DFT results

Formula, Symmetry, System, Theory, Remark, Density of states within about 0.2 eV of the Fermi energy [states/eV per atom]
FeCl2F6, "R-3, no. 148", on the lattice of OsCl2F6, r²SCAN+D3(BJ), "doubtful: the average over energy may be far from the value at the Fermi level itself, and can even change the other way", 0.614